Computed values

PBEsol (partly with r2SCAN force constants) + T-matrix and Boltzmann transport run on GaInZnO₄ [R3m, rhombohedral], V_Ga, ordered structure, -3 charge state, defect concentration 1×10²⁰ cm⁻³, electron-phonon scattering neglected (remark: the same calculation in r2SCAN missed its lab check on dopants that give free carriers; the defect's scattering is probably a little low; the real, disordered material conducts heat much less well; a lower structure may have been missed; this charge state may not be the stable one) finished: lattice thermal conductivity at 300 K (perpendicular to c) = 17.3 W/(m K), lattice thermal conductivity at 300 K (along c) = 13.9 W/(m K)
HSE06 ΔSCF on r2SCAN geometries run on quartz (SiO₂) [P3₂21, trigonal], Cu-Sn pair (Cuᵢ–Sn_Si), charge +1, atom: Cu with 2 O at 1.89 to 1.92 Å, part of the defect (remark: such values missed their lab check, which had only other elements) finished: core-level Cu 2p binding-energy shift (relative to interstitial Cu at charge +1) = -0.13 eV
r2SCAN+rVV10 run on 3-atom Ru cluster on Ru(0001), with a full layer of H in fcc hollows, best structure found, including reacted configurations (remark: this method missed its lab check; it reacts with the surface, and a lower structure may well be missing) finished: binding energy per atom against isolated adatoms (positive if bound) = 1.20 eV, energy per atom relative to the bulk metal = 1.58 eV, binding energy per atom against free atoms (positive if bound) = 5.09 eV
LAK on r2SCAN geometries run on amorphous phase of In-Ga-Zn-O with 1:4:1 cation stoichiometry, O atom (bonded to 2 Ga and 1 Zn; 3.63 Å from the defect) at an O vacancy holding two H (charge +2; as one H on metal and a hydroxyl; the missing O was bonded to 1 In and 2 Ga; nearest metals Ga at 1.6 Å, Ga at 2.0 Å, In at 2.6 Å, Ga at 3.2 Å and Ga at 3.3 Å) (remark: such values missed their lab check; a learned potential made the glass) finished: quadrupole coupling C_Q of ¹⁷O = 4.90 MHz